DFT results

[r2SCAN meta-GGA] KRh2SbAs in I4mm, tetragonal: CIE 1976 lightness = 73, color coordinate a* = -8, CIELAB b* = 2, C*ab = 9